We ran HSE06 hybrid DFT on a germanium atom occupying a gallium lattice site in ordered Ga₀.₅Al₀.₅Sb (P4̄m2) (ordered alloy, chemical potentials referenced to the elemental phases) (remark: not converged with the cell's size; not checked against measurements) and found that its formation energy with Fermi level at valence band top (charge 0) is 1.52 eV.